Calculated properties

PBEsol on HSE06 geometries predicts that Hf on Al's site next to interstitial H in α-Al2O3 [R-3c] (charge -1, spin 1/2, about C1 symmetry, nucleus: Al with 6 O at 1.83 to 1.98 Å, 3.66 Å from the atom with the most spin) has a ²⁷Al nuclear quadrupole coupling constant (NQCC) of -2.86 MHz and a local spin population from Voronoi analysis of 0.007 electrons.

HSE06 (partly with r²SCAN force constants) + T-matrix predicts that Na at the In position in GaInZnO4 [R3m] (ordered model, charge q = 0) (remark: not checked against measurements; the real, disordered material conducts heat much less well) has a lowest resonance frequency of phonon scattering from scattering phase shifts, sharp and broad resonances alike of 2.6 THz.

PBEsol on HSE06 geometries predicts that Rh at the Hf position in monoclinic HfO2 [P21/c] (spin-1/2 center with charge 0 and roughly C1 symmetry) has a total spin-up minus spin-down population of the Hf atoms of 0.02 electrons, a total spin-up minus spin-down population of the O atoms of 0.35 electrons and a total spin-up minus spin-down population of the Rh atoms of 0.63 electrons.

HISS gives an O vacancy with added 2 F near the interface of orthorhombic HfO2(100) on amorphous SiO2 (0.7 Å into the orthorhombic HfO2 from interface 1) (remark: one site in one model; a metastable level in HSE06; the same calculation in HSE06 missed its lab check) an ε(-1/-2) above the valence band of orthorhombic-phase HfO2 of 6.16 eV.

r²SCAN with HSE06 band edges gives a Ru interstitial in ordered Ga0.875Al0.125As [F-43m] (ordered phase of the alloy) (remark: a lower state may be missing) a minimum stable charge state of 0.00 e.

HSE06 predicts that N_O defect near the interface between amorphous HfO2 and the amorphous InGaZn4O7 beneath it (layer: amorphous InGaZn4O7, distance from interface 2: 2.9 Å, bonded atoms: 1 Ga + 3 Zn) (remark: one site in one model; the glass itself may hold the carrier; includes a wider rearrangement of the stack; not converged with the cell's size; its depth differs with its charge; this method missed its lab check) has an E(+3/-1) − EV, with EV of amorphous HfO2 of 2.22 eV and an energy from the +3/-1 transition level up to the amorphous HfO2 CBM of 3.34 eV.

harmonic transition-state theory on rev-vdW-DF2 gives the transfer of one chlorine atom from IrCl(CO)3* to the surface, leaving Ir(CO)3*, on H-modified IrAl(110) (Al/Ir-terminated, 7.8 preadsorbed H/nm²) (simulation cell of 1.02 nm² in the surface plane) (remark: this method missed its lab check on clean surfaces' barriers; may be too fast, as any rise to the separated fragments isn't counted) a log10 of the reactive sticking probability at 300 °C, assuming no blocking by the layer of 0.0.

LAK on r²SCAN geometries gives an O atom (bonded to 4 In; 3.96 Å from the defect) at an O vacancy (charge +2; the missing O was bonded to 2 In and 2 Zn; nearest metals Zn at 1.8 Å, In at 2.3 Å, In at 2.3 Å, Zn at 2.8 Å and Ga at 3.3 Å) in a-InGaZnO (In:Ga:Zn = 1:1:2) (remark: such values missed their lab check; a learned potential made the glass) a ¹⁷O quadrupole coupling C_Q (eQV_zz/h) of 0.93 MHz.

DD-r²SCAN predicts that Au on Zr's site in monoclinic ZrO2 [P21/c] (net spin 1 μB at charge -4 and 0 μB at charge -5) (remark: it has rearranged away from the named sites; one charge is never the lowest (negative U); an unsure charge correction; such values missed their lab check) has an energy released on relaxing charge state -4 from the equilibrium geometry of charge state -5 to its own of 1.18 eV, a Huang–Rhys factor on the q = -4 potential energy surface, starting from the q = -5 structure of 53, an effective harmonic phonon energy of the q = -4 potential energy curve in the -4/-5 configuration coordinate diagram of 18 meV, an energy released on relaxing charge state -5 from the equilibrium geometry of charge state -4 to its own of 1.47 eV, a Huang–Rhys factor on the q = -5 potential energy surface, starting from the q = -4 structure of 57 and an effective harmonic phonon energy of the q = -5 potential energy curve in the -4/-5 configuration coordinate diagram of 22 meV.

r2SCAN predicts that an O atom (bonded to 3 In and 1 Ga; 2.88 Å from the defect) at an O vacancy with one H 4.0 Å away (charge -1; as H on metal; the missing O was bonded to 2 In and 2 Zn; the metals nearest to the vacant site are Ga at 1.6 Å, In at 1.6 Å, Zn at 2.1 Å, Ga at 3.2 Å and Zn at 3.4 Å) in a-InGaZnO (In:Ga:Zn = 3:1:1) (remark: not checked against measurements; a learned potential made the glass; it may ionize in a larger cell; metals trap two of the electrons, and in HSE06 such forms are almost never as stable as charge +1; without the cell's charged background, about 0.2 eV higher per unit of positive charge; with the core hole its sign may differ) has an initial-state oxygen 1s core-electron binding energy minus its mean value in the film without defects of 0.07 eV and an initial-state O 1s core-level binding energy shift relative to the same atom in the defect-free structure of -0.08 eV.

RPBE on r²SCAN geometries predicts that one impact of a neutral 25 eV Ar atom on reconstructed amorphous SiO2 with OH (at normal incidence, lateral offsets 1.06 Å from O (2.2 Å down from the top) and 1.50 Å from Si (2.4 Å down from the top), surface at 0 K, at F_max on the projectile) (remark: not checked against measurements; one trajectory, not a mean; a learned potential made the glass) has a PE vs. resting slab + distant projectile of 8.17 eV.

rev-vdW-DF2 predicts that an ordered monolayer of the thiol C4H10S (R-SH → RS* + ½ H2, R = butyl) on clean Re(0001) (1-molecule cell, 5.08 molecules/nm²) has a count of tail torsion angles in the gauche state of 0 per cell, an average number of bonds between adsorbate and surface, Nb of 3 per molecule and an average S(molecule)–Re(surface) bond distance of 2.61 Å.